Calculated properties

PBE run on Cs₂Pb₂O₃ in I2₁3, no. 199 finished: volumetric mass density = 6.00 g/cm3, ΔE vs. competing phases = -44 meV/atom, E_coh per atom = 3.61 eV/atom